- NaCl-type GaN with Yb substituting 16.7% of the cations, no applied stress, one SQS realization with cell contents Ga$_{40}$Yb$_{8}$N$_{48}$: HSE06 on r²SCAN+rVV10 geometries (remark: this method missed its lab check; 4f levels left out) calculated band gap (counting any defect levels) 2.50 eV
- bare Ru(0001), reaction SiH3(NiPr2) → SiH3* + NiPr2* (SiH3(NiPr2) = (diisopropylamino)silane), 1.01 nm² cell: r²SCAN+rVV10 Bader charge of the reacting Ru atom at the transition state 0.23 e, Bader charge of the reacting Si atom at the transition state 1.74 e, Bader charge of the reacting N atom at the transition state -1.06 e
- HfZrO4 (space group Pc), vacancy of O next to interstitial H, polar orthorhombic phase, Hf and Zr in alternate (001) planes, charge +1, at a 3-fold site of O, C1 symmetry: RPBE at r²SCAN's lattice (remark: the H fills the vacancy; the structure may be metastable in r2SCAN) bond length H-Hf (the shortest at the defect) 2.095 Å
- amorphous Si$_{3}$N$_{4}$ with 4.3 NH$_{2}$ and 4.3 NH per 100 Å² of surface, reaction N-H* + MoCl5 → N-MoCl4* + HCl at a full inhibitor layer of methanesulfonic acid (bound by MeSO3H + NH2* → CH3SO3* + NH3; 3.4 per nm²), less one molecule per cell,, A = 1.16 nm² per cell: rev-vdW-DF2//r²SCAN+rVV10 (remark: not checked against measurements; its edge-sharing tetrahedra may be unusually reactive; one patch of a glass that a learned potential made; the slab has a lower form) transition-state energy (relative to the separated reactants) -0.17 eV, activation barrier (from the adsorbed state) 0.74 eV, shift of the transition-state energy by the inhibitor (inhibited less uninhibited surface, each at its best site) 0.66 eV, reaction energy (from the separated reactants to the adsorbed products) -0.53 eV, reaction energy (from the separated reactants to the separated products) 0.52 eV
- Si-terminated hexagonal MoSi$_{2}$(10$\bar{1}$1) with adsorbed SiH$_{2}$F$_{2}$: rev-vdW-DF2 (remark: this method missed its lab check on binding energies) harmonic free energy of adsorption at 10 Pa (200 °C) 0.83 eV, harmonic free energy of adsorption at 10 Pa (300 °C) 1.04 eV, harmonic free energy of adsorption at 10 Pa (400 °C) 1.25 eV
- free-standing ZrO$_{2}$ slab (parent phase: monoclinic P21/c, orientation: (111), cation layers: 5), in-plane lattice constants optimized, areas taken before relaxation, unpassivated: one-shot HSE06 on r²SCAN+rVV10 orbitals and geometries (remark: not checked against measurements; the k-mesh can miss a band edge) ionisation energy (mean of both faces) 7.92 eV, electron affinity (mean of both faces) 2.43 eV, calculated band gap (counting any surface states) 5.50 eV
- H-saturated Si(111) (one H bonded to each top Si atom) after 2.6 HF per nm² have been adsorbed, surface area of 1.15 nm² per cell: r²SCAN+rVV10 (remark: a rebuilt layer, which a real surface needn't reach) mean Bader charge before the modification (lifted surface Si bonded to 3 F of the added atoms) -0.01 e, mean Bader charge after the modification (lifted surface Si bonded to 3 F of the added atoms) 2.10 e, mean length of the intact back bonds to Si before the modification (lifted surface Si bonded to 3 F of the added atoms) 2.346 Å, mean length of the intact back bonds to Si after the modification (lifted surface Si bonded to 3 F of the added atoms) 2.321 Å
- gaseous Ta(NEt)(OMe)3: PBE0-D3(BJ) Ta-N distance (centre to ligand) 1.767 Å, Ta-O distance (centre to ligand) 1.894 Å, intrinsic atomic orbital charge on the central Ta 1.62 e, Bader charge on the central Ta 2.75 e